Simulation summary

- tetragonal SnSi₉ (space group I4̄, no. 82): GFN1-xTB (tight binding) volume 22.7 Å³ per atom
- rhombohedral SnPbSeTe (space group R3m, no. 160), at 3 GPa: DFT-PBE lowest optical phonon at the zone centre (negative if imaginary) 47.02 cm⁻¹
- orthorhombic Cu₆MoTi (space group Pmm2, no. 25): AM05 formation energy 0.09 eV per atom
- trigonal ZnMgO₂ (space group P3m1, no. 156): DFT-r2SCAN lowest optical phonon at the zone centre (negative if imaginary) 134.8 cm⁻¹, mean electronic relative permittivity 3.434, long-wavelength refractive index (mean over directions) 1.853
- hexagonal WTaSe₂Te₂ (space group P6̄m2, no. 187): DFT (LDA) (remark: doubtful: it includes the strain energy of another functional's geometry) formation energy -0.35 eV per atom
- trigonal GeSiCSn (space group P3m1, no. 156), +0.8% biaxial strain in the (0001) plane: DFT-PBE strain normal to the (0001) plane -0.243 %
- orthorhombic NiPdPtRu₃ (space group Pmm2, no. 25), +1% biaxial strain in the (001) plane: DFT-PBE density of states within about 0.2 eV of the Fermi level 1.547 states/eV per atom, energy relative to the unstrained cell 3.254 meV/atom, mean in-plane stress, positive in tension 3.849 GPa
- ZrHfS₄, freestanding sheet, -1.5% biaxial strain in its plane: PW91 electron affinity 5.35 eV